AlGa$_{4}$P$_{5}$ (space group R3m, no. 160) (under +2.25% shear between [11$\bar{2}$0] and [1$\bar{1}$00]) was studied in LAK, where its hole effective mass (harmonic mean over directions) equals 0.297 m_e. Cl$_{12}$Cs$_{3}$Pt$_{2}$Rb (space group P$\bar{4}$m2, no. 115) (under +6.75% shear between [001] and [100]) was studied in DFT (PBEsol) (remark: doubtful), where its hole effective mass (harmonic mean over directions) equals 3.554 m_e. Hf$_{2}$LaNaO$_{6}$ (space group I$\bar{4}$2m, no. 121) was studied in DFT (PBEsol), where its hole effective mass (harmonic mean over directions) equals 1.134 m_e. Li$_{2}$NbO$_{6}$Ta (space group R$\bar{3}$, no. 148) was studied in DFT (PBEsol), where its hole effective mass (harmonic mean over directions) equals 1.698 m_e, its Hill shear modulus equals 99.20 GPa, its Hill-averaged Young's modulus equals 242.9 GPa, its elastic constant C$_{11}$ equals 268.7 GPa and its elastic constant C$_{12}$ equals 50.55 GPa. BiGaIn$_{2}$Se$_{6}$ (space group R3, no. 146) (under +3.6% shear between [11$\bar{2}$0] and [0001]) was studied in DFT (PBE) (remark: doubtful), where its hole effective mass (harmonic mean over directions) equals 0.572 m_e. Within DFT (PBE), NbO$_{8}$Si$_{2}$Y (space group I$\bar{4}$m2, no. 119) (remark: doubtful) is found to have a hole effective mass (harmonic mean over directions) of 2.514 m_e. MoS$_{2}$Se$_{2}$W (space group P$\bar{6}$m2, no. 187) was studied in r2SCAN+rVV10, where its hole effective mass (harmonic mean over directions) equals 0.785 m_e. Within DFT (LDA), Li2PdBr4 (space group P4/mmm) is found to have a hole effective mass (harmonic mean over directions) of 1.250 m_e. Within WC, B4 magnesium oxide (at p = 6 GPa) is found to have a hole effective mass (harmonic mean over directions) of 0.833 m_e. WMo3Te8 (space group Imm2) (+1% uniaxial strain along [100]) was studied in rev-vdW-DF2, where its hole effective mass (harmonic mean over directions) equals 1.456 m_e, its elastic strain energy equals 0.863 meV atom⁻¹ and its stress along the uniaxial loading direction (positive for tension) equals 1.131 GPa. Within mBJ, BaPbSn2O6 (space group P4/mmm) (remark: doubtful) is found to have a hole effective mass (harmonic mean over directions) of 1.596 m_e. BaCdCl$_{2}$F$_{2}$ (space group R$\bar{3}$m, no. 166) was studied in DFT (PBE) (remark: doubtful), where its hole effective mass (harmonic mean over directions) equals 4.410 m_e. PbBi2TiO6 (space group R3) (+2% biaxial strain in the (0001) plane, other dimensions held) was studied in DFT (LDA), where its hole effective mass (harmonic mean over directions) equals 1.016 m_e. SnSi2O6 (space group C2) (-2.4% biaxial strain in the (001) plane) was studied in DFT (PBEsol) (remark: doubtful), where its hole effective mass (harmonic mean over directions) equals 3.219 m_e. Within DFT (LDA), Au$_{8}$O$_{3}$S (space group P$\bar{4}$2m, no. 111) ((001) biaxial strain, ε = +1.6%) is found to have a hole effective mass (harmonic mean over directions) of 0.670 m_e. Within DFT (PBEsol), Li16Ta2P8O (space group R-3) is found to have a hole effective mass (harmonic mean over directions) of 1.147 m_e. Pb8S3Se5 (space group Pm) (+1.6% biaxial strain in the (001) plane, other dimensions held) was studied in rev-vdW-DF2, where its hole effective mass (harmonic mean over directions) equals 0.160 m_e, its elastic strain energy equals 5.163 meV atom⁻¹ and its avg. in-plane stress (+ = tension) equals 1.785 GPa. Within DFT (r2SCAN), BaO$_{8}$TiV$_{2}$ (space group I$\bar{4}$m2, no. 119) (remark: doubtful) is found to have a hole effective mass (harmonic mean over directions) of 1.519 m_e. BaLi2S2 (space group P-3m1) was studied in PBE+D3(BJ), where its hole effective mass (harmonic mean over directions) equals 0.631 m_e. AgCl$_{2}$Cu (space group P3m1, no. 156) ((0001) biaxial strain, ε = +3.6%) was studied in DFT (r2SCAN) (remark: doubtful), where its hole effective mass (harmonic mean over directions) equals 1.186 m_e. zincblende gallium phosphide (space group F$\bar{4}$3m, no. 216) ((110) biaxial strain, ε = -2%) was studied in DFT (LDA), where its hole effective mass (harmonic mean over directions) equals 0.209 m_e, its elastic strain energy equals 9.856 meV atom⁻¹ and its avg. in-plane stress (+ = tension) equals -4.080 GPa. When unstrained GaP (zincblende, F-43m) is measured, the hole mass is 0.5 m_e (300 K). AgGeNaS$_{3}$ (space group P2$_{1}$, no. 4) was studied in r2SCAN+D3(BJ), where its hole effective mass (harmonic mean over directions) equals 1.261 m_e. Sr2AlNbO6 (space group P4/mmm) was studied in DFT (r2SCAN) (remark: doubtful), where its hole effective mass (harmonic mean over directions) equals 1.265 m_e. BiScO$_{3}$ (bismuth scandate) (space group R3c, no. 161) ((0001) biaxial strain, ε = -0.5%) was studied in mBJ (remark: doubtful), where its hole effective mass (harmonic mean over directions) equals 1.918 m_e.